DFT results

Compound, Symmetry, Functional, Result
BaMgB2O5, P21/c, DFT (r2SCAN), Bader partial charge averaged over Ba sites 1.64 e; Bader partial charge averaged over Mg sites 1.77 e; Bader partial charge averaged over B sites 2.40 e; Bader partial charge averaged over O sites -1.64 e
Ba3AgZn2, P4/mmm, DFT (r2SCAN), Bader partial charge averaged over Ba sites 1.08 e; Bader partial charge averaged over Ag sites -1.10 e; Bader partial charge averaged over Zn sites -1.07 e